Simulation summary

compound & system & method & remark & result \\
\hline
amorphous ternary oxide containing indium and zinc in a mole ratio of 2 to 1 & Zn atom (bonded to 4 O; 2.97 Å from the defect) at interstitial H (charge -1; as H on metal; nearest metals In at 1.8 Å, In at 2.1 Å, In at 2.4 Å, Zn at 3.0 Å and Zn at 3.1 Å) & r2SCAN & such values missed their lab check; a learned potential made the glass; usually not the lowest form at this charge & zinc-67 quadrupolar coupling C_Q 27.5 MHz; EFG asymmetry parameter η 0.27 \\
amorphous In-Ga-Zn-O (In:Ga:Zn = 1:3:6) & Zn atom (bonded to 3 O; to 4 O without the defect; 2.57 Å from the defect) at an O vacancy holding two H (charge +2; as one H on metal and a hydroxyl; the missing O was bonded to 2 Ga and 1 Zn; nearest metals Ga at 1.8 Å, Ga at 1.9 Å, Zn at 2.6 Å, Zn at 3.2 Å and Ga at 3.4 Å) & r2SCAN & such values missed their lab check; a learned potential made the glass & zinc-67 quadrupolar coupling C_Q 56.2 MHz; EFG asymmetry parameter η 0.35 \\
amorphous Ga-Zn oxide (Ga:Zn = 1:2) & Zn atom (bonded to 4 O; 3.91 Å from the defect) at interstitial H (charge +1; as a hydroxyl; nearest metals Ga at 2.3 Å, Zn at 2.4 Å, Ga at 2.4 Å, Ga at 2.6 Å and Zn at 2.7 Å) & HSE06 on r2SCAN geometries & such values missed their lab check; a learned potential made the glass & zinc-67 quadrupolar coupling C_Q 43.1 MHz \\
amorphous ternary oxide containing gallium and zinc in a mole ratio of 5 to 1 & Zn atom (bonded to 5 O; to 4 O without the defect; 3.30 Å from the defect) at interstitial H (charge +1; as a hydroxyl; nearest metals Ga at 2.4 Å, Zn at 2.5 Å, Ga at 3.0 Å, Ga at 3.1 Å and Ga at 3.2 Å) & HSE06 on r2SCAN geometries & such values missed their lab check; a learned potential made the glass & zinc-67 quadrupolar coupling C_Q 22.8 MHz \\
amorphous ternary oxide containing indium and zinc in a mole ratio of 1 to 5 & Zn atom (bonded to 4 O; 3.47 Å from the defect) at interstitial H (charge -1; as H on metal; nearest metals Zn at 1.7 Å, In at 1.9 Å, In at 2.8 Å, Zn at 2.8 Å and Zn at 2.9 Å) & r2SCAN & such values missed their lab check; a learned potential made the glass; usually not the lowest form at this charge & zinc-67 quadrupolar coupling C_Q 26.5 MHz; EFG asymmetry parameter η 0.63 \\
amorphous ternary oxide containing indium and zinc in a mole ratio of 1 to 2 & Zn atom (bonded to 5 O; to 4 O without the defect; 3.16 Å from the defect) at interstitial H (charge -1; as a hydroxyl; nearest metals Zn at 2.5 Å, In at 2.8 Å, Zn at 2.9 Å, Zn at 3.1 Å and In at 3.1 Å) & LAK on r2SCAN geometries & such values missed their lab check; a learned potential made the glass; it may ionize in a larger cell; metals trap two of the electrons, and in HSE06 such forms are almost never as stable as charge +1 & zinc-67 quadrupolar coupling C_Q -30.0 MHz \\
amorphous ternary oxide containing gallium and zinc in a mole ratio of 1 to 5 & Zn atom (bonded to 4 O; 2.88 Å from the defect) at an O vacancy holding one H (charge -1; as H on metal; the missing O was bonded to 1 Ga and 2 Zn; nearest metals Ga at 1.5 Å, Zn at 1.5 Å, Zn at 1.9 Å, Zn at 3.1 Å and Zn at 3.2 Å) & HSE06 on r2SCAN geometries & such values missed their lab check; a learned potential made the glass; it may ionize in a larger cell; metals trap two of the electrons, and in HSE06 such forms are almost never as stable as charge +1 & zinc-67 quadrupolar coupling C_Q -21.5 MHz \\
amorphous ternary oxide containing gallium and zinc in a mole ratio of 1 to 1 & Zn atom (bonded to 4 O at 1.90 to 2.10 Å), defect-free, quenched sample 8 & r2SCAN & such values missed their lab check; a learned potential made the glass & zinc-67 quadrupolar coupling C_Q 23.0 MHz; EFG asymmetry parameter η 0.46 \\
amorphous In-Ga-Zn-O (In:Ga:Zn = 2:1:3) & Zn atom (bonded to 4 O; 3.89 Å from the defect) at an O vacancy (charge +2; the missing O was bonded to 2 Ga and 2 Zn; nearest metals Ga at 2.1 Å, Zn at 2.2 Å, Zn at 2.4 Å, Ga at 2.4 Å and Zn at 3.2 Å) & r2SCAN & such values missed their lab check; a learned potential made the glass & zinc-67 quadrupolar coupling C_Q 20.6 MHz; EFG asymmetry parameter η 0.37 \\
amorphous In-Ga-Zn-O (In:Ga:Zn = 1:2:1) & Zn atom (bonded to 4 O; 3.69 Å from the defect) at an O vacancy holding one H (charge +1; as H on metal; the missing O was bonded to 1 In, 1 Ga and 1 Zn; nearest metals Zn at 2.0 Å, Ga at 2.0 Å, In at 2.9 Å, Ga at 3.1 Å and Ga at 3.2 Å) & HSE06 on r2SCAN geometries & such values missed their lab check; a learned potential made the glass & zinc-67 quadrupolar coupling C_Q 45.4 MHz \\
amorphous ternary oxide containing indium and zinc in a mole ratio of 1 to 3 & Zn atom (bonded to 4 O; 4.00 Å from the defect) at interstitial H (charge -1; as H on metal; nearest metals Zn at 1.6 Å, Zn at 2.4 Å, Zn at 2.4 Å, Zn at 2.7 Å and Zn at 3.2 Å) & HSE06 on r2SCAN geometries & such values missed their lab check; a learned potential made the glass; usually not the lowest form at this charge; includes a lasting rearrangement of the glass; the sign means little, as η is near 1 & zinc-67 quadrupolar coupling C_Q 12.3 MHz \\
amorphous In-Ga-Zn-O (In:Ga:Zn = 1:3:2) & Zn atom (bonded to 4 O; 2.69 Å from the defect) at an O vacancy holding two H (charge +2; as one H on metal and a hydroxyl; the missing O was bonded to 2 Ga and 2 Zn; nearest metals Zn at 1.5 Å, Ga at 1.9 Å, Zn at 2.2 Å, Ga at 2.3 Å and Ga at 3.3 Å) & r2SCAN & such values missed their lab check; a learned potential made the glass & zinc-67 quadrupolar coupling C_Q 30.7 MHz; EFG asymmetry parameter η 0.80 \\
amorphous In-Ga-Zn-O (In:Ga:Zn = 5:1:6) & Zn atom (bonded to 4 O; 3.32 Å from the defect) at an O vacancy (charge 0; the missing O was bonded to 2 In and 2 Zn; nearest metals In at 1.6 Å, In at 1.9 Å, Zn at 2.3 Å, Zn at 2.7 Å and Zn at 2.9 Å) & LAK on r2SCAN geometries & such values missed their lab check; a learned potential made the glass & zinc-67 quadrupolar coupling C_Q -19.1 MHz \\
amorphous In-Ga-Zn oxide (In:Ga:Zn = 2:3:1) & Zn atom (neighbours O at 1.93, 1.98 and 2.04 Å; H at 1.70 Å; nearest metal In at 2.88 Å; 1.7 Å from the defect) at an O vacancy holding one H (charge -1; as H on metal; the missing O was bonded to 2 In, 1 Ga and 1 Zn; nearest metals In at 1.7 Å, Zn at 2.2 Å, Ga at 2.3 Å, In at 3.1 Å and Ga at 3.4 Å) & LAK on r2SCAN geometries & such values missed their lab check; a learned potential made the glass; it may ionize in a larger cell; metals trap two of the electrons, and in HSE06 such forms are almost never as stable as charge +1 & zinc-67 quadrupolar coupling C_Q -18.1 MHz; EFG asymmetry parameter η 0.81 \\
amorphous ternary oxide containing gallium and zinc in a mole ratio of 2 to 1 & Zn atom (bonded to 4 O; 3.76 Å from the defect) at an O vacancy (charge 0; the missing O was bonded to 2 Ga and 2 Zn; nearest metals Zn at 2.1 Å, Ga at 2.2 Å, Ga at 2.2 Å, Zn at 2.3 Å and Ga at 3.5 Å) & HSE06 on r2SCAN geometries & such values missed their lab check; a learned potential made the glass & zinc-67 quadrupolar coupling C_Q -24.4 MHz \\
amorphous In-Ga-Zn oxide (In:Ga:Zn = 1:1:4) & Zn atom (bonded to 4 O at 1.96 to 2.10 Å), defect-free, quenched sample 6 & HSE06 on r2SCAN geometries & such values missed their lab check; a learned potential made the glass & zinc-67 quadrupolar coupling C_Q 17.9 MHz \\
amorphous In-Zn oxide (In:Zn = 1:1) & Zn atom (bonded to 3 O; to 4 O without the defect; 2.53 Å from the defect) at interstitial H (charge -1; as a hydroxyl; nearest metals Zn at 2.5 Å, In at 2.6 Å, In at 2.8 Å, Zn at 2.8 Å and In at 3.5 Å) & LAK on r2SCAN geometries & such values missed their lab check; a learned potential made the glass; it may ionize in a larger cell; metals trap two of the electrons, and in HSE06 such forms are almost never as stable as charge +1; includes a lasting rearrangement of the glass & zinc-67 quadrupolar coupling C_Q 49.4 MHz \\